Formula & Space group & System & Theory & Result \\
\hline
Cs$_{4}$TlI$_{4}$Cl & I4, #79 & +0.8% strain applied along the [100] axis & HSE & lowest optical phonon at the zone centre (negative if imaginary) 25.37 cm⁻¹ \\
Hf$_{2}$IrAg & P4/mmm, #123 & - & HSE & lowest optical phonon at the zone centre (negative if imaginary) -61.64 cm⁻¹ \\
TaTiPd$_{2}$ & P4mm, #99 & - & HSE & lowest optical phonon at the zone centre (negative if imaginary) 130.1 cm⁻¹ \\
Mg$_{4}$Sc$_{4}$ZnCu & Cmmm, #65 & - & r²SCAN & lowest optical phonon at the zone centre (negative if imaginary) 44.77 cm⁻¹ \\
PdNiGe & P4/nmm, #129 & +1% strain applied along the [110] axis & r²SCAN & lowest optical phonon at the zone centre (negative if imaginary) 96.21 cm⁻¹ \\
Y$_{2}$Ni$_{2}$Te & P$\bar{6}$m2, #187 & (0001) plane strained biaxially by -2% & HSE & lowest optical phonon at the zone centre (negative if imaginary) -42.81 cm⁻¹ \\
MgZn7O8 & P3m1 & +3% biaxial strain in the (0001) plane, other dimensions held & r²SCAN & lowest optical phonon at the zone centre (negative if imaginary) 95.48 cm⁻¹; mean electronic relative permittivity 4.146; long-wavelength refractive index (mean over directions) 2.036 \\
Mn$_{2}$FeNi & Pmm2, #25 & pressure: 4 GPa & HSE & lowest optical phonon at the zone centre (negative if imaginary) 149.9 cm⁻¹ \\
NaInS$_{2}$ & P$\bar{3}$m1, #164 & - & GGA-PBEsol & lowest optical phonon at the zone centre (negative if imaginary) 105.5 cm⁻¹; mean lattice thermal conductivity at 300 K 3.107 W/(m K); lattice thermal conductivity across the c axis at 300 K 3.617 W/(m K); lattice thermal conductivity along the c axis at 300 K 2.087 W/(m K); mean lattice thermal conductivity at 300 K with a single isotope of each element 3.110 W/(m K) \\
BaS2 & Immm & +3.6% biaxial strain in the (010) plane, other dimensions held & HSE & lowest optical phonon at the zone centre (negative if imaginary) 87.73 cm⁻¹ \\
MgCaTe$_{2}$ & P4/mmm, #123 & - & vdW-DF3-opt1 & lowest optical phonon at the zone centre (negative if imaginary) 44.37 cm⁻¹ \\
AlBr$_{2}$I & P$\bar{1}$, #2 & pressure: 2 GPa & r2SCAN+D3(BJ) & lowest optical phonon at the zone centre (negative if imaginary) 41.51 cm⁻¹ \\